Simulation summary

* Ti2Rh2Co3Ni (space group Fmmm), +2.4% uniaxial strain along [001]: WC DOS within ~0.2 eV of EF 1.172 states/eV per atom